DFT results

Q: What does BLYP give for hexagonal Mn3Ga (remark: not the ground state)?
A: The density of states N(E) averaged over approximately EF ± 0.4 eV is 1.214 states/eV per atom, the spin polarization near EF is -4.52 % and the maximum site-projected spin moment is 2.912 μ_B.
Experiment gives it an ordered moment of 2.4 μB (D0_19, for Mn).

Q: What does DFT-r2SCAN give for Cd2ZnSe3 [P31m]?
A: The a-axis length is 7.304 Å, the lattice constant c is 6.930 Å, the volumetric mass density is 5.468 g/cm^3, the average distance from each atom to its closest neighbor is 2.538 Å and the minimum distance between any two atoms is 2.456 Å.

Task: estimate the rVV10 result for a freestanding sheet of H3OBr [R3m] (thickness of 3 layers) (remark: doubtful).
Answer: ionization potential (IP) 7.58 eV

Task: estimate the DFT-PBEsol result for the (100) face of Sr3AsSb [Pmmn] (7.1 Å thick layer).
Answer: ionization potential (IP) 3.82 eV

Q: What does SOGGA give for the (10-10) face of Sc3Zn4Si2 [P-62m] (11.1 Å thick layer)?
A: The calculated Eg is 0.00 eV.

Task: estimate the PET-OMat-S (machine-learned potential) result for the neutral Fe vacancy (13-fold site) in Fe6Al2B [P-62m] (27 atoms per supercell, pure elements as reference).
Answer: defect formation enthalpy ΔHf 1.50 eV

Q: What does r2SCAN+rVV10 give for a neutral Sn vacancy in MnSnSe4 [C2/m] (36-atom cell)?
A: The average outward relaxation of the first-neighbor shell around the defect is -0.162 Å and the maximum host-atom displacement is 0.321 Å.

Task: estimate the PBEsol+DMFT result for Mg2Ni3P [P63/mmc].
Answer: largest paramagnetic-state d-shell local moment at long times 0.069 μ_B, largest instantaneous d-shell magnetic moment 0.951 μ_B and quasiparticle mass enhancement 1/Z 1.295

Task: estimate the vdW-DF2 result for the neutral S vacancy (site 8 of 8) in a sheet of HfZr2TiS8 (36-atom supercell) (remark: doubtful).
Answer: electron work function 5.47 eV

Task: estimate the HISS result for the (100) face of CaInClBr2 [Cmcm] (8.5 Å thick layer).
Answer: electron affinity χ 2.58 eV

Q: What does DFT-HSE06 give for the neutral Te vacancy (site 2 of 7) in Cd2Hg3Zn2Te7 [Cm] (42-atom supercell)?
A: The calculated energy gap between occupied and unoccupied states is 0.366 eV.

Task: estimate the DFT-r2SCAN result for the neutral Zn vacancy (next to 4 Se) in Cd3Zn2Se4Te [R3m] (40 atoms per supercell, pure elements as reference).
Answer: defect formation enthalpy ΔHf 3.22 eV

Q: What does DFT-HSE06 give for the neutral Sr vacancy (next to 5 Ga and 3 Pd) in Sr3PdGa3 [P-1] (28-atom supercell)?
A: The density of states N(E) averaged over approximately EF ± 0.4 eV is 0.579 states/eV per atom.

Task: estimate the DFT-PBEsol result for a Zn dopant on an Ag site in Sc4Ag2CuAl [R-3m] (substituted fraction x = 1/8).
Answer: substitution energy -0.30 eV

Q: What does DFT-PBEsol give for a neutral Ga-on-Zn antisite in Sc3ZnGa2 [P4/mmm] (24-atom cell, from the pure elements)?
A: The defect formation enthalpy ΔHf is -0.53 eV.

Task: estimate the DFT (LDA) result for the neutral Mn vacancy (site 1 of 2) in NbMn2 Laves phase (36-atom supercell).
Answer: density of states N(E) averaged over approximately EF ± 0.4 eV 1.436 states/eV per atom